First-principles data

When a vacancy of O next to interstitial H in α-quartz SiO2 (space group P3221) (charge -1) is calculated with r2SCAN (remark: such values missed their lab check; the frozen core may make Si's shifts 10 to 20% too large), the Si 2p E_B(defective) − E_B(pristine) in the initial-state picture for an atom 1.1 Å from the defect centre is -2.01 eV, the Si 2p E_B(defective) − E_B(pristine) in the initial-state picture for an atom 2.1 Å from the defect centre is -1.71 eV, the Si 2p E_B(defective) − E_B(pristine) in the initial-state picture for an atom 3.1 Å from the defect centre is -1.10 eV, the Si 2p E_B(defective) − E_B(pristine) in the initial-state picture for an atom 3.2 Å from the defect centre is -0.74 eV, the Si 2p E_B(defective) − E_B(pristine) in the initial-state picture for an atom 3.5 Å from the defect centre is -0.61 eV and the Si 2p E_B(defective) − E_B(pristine) in the initial-state picture for an atom 4.1 Å from the defect centre is -1.15 eV.